DFT results

* amorphous InGaZnO₄ quenched at 3 K/ps, In atom (bonded to 6 O; 3.93 Å from the defect) at an O vacancy holding one H (charge +1; as H on metal; the missing O was bonded to 3 In; nearest metals In at 1.9 Å, In at 2.2 Å, In at 2.3 Å, Ga at 2.9 Å and Ga at 3.5 Å): r2SCAN (remark: not checked against measurements; a learned potential made the glass; without the cell's charged background, about 0.2 eV higher per unit of positive charge; with the core hole its sign may differ) initial-state In 1s binding-energy shift (relative to its element's mean in the defect-free film) 0.00 eV, initial-state In 1s binding-energy shift (relative to the same atom without the defect) -0.03 eV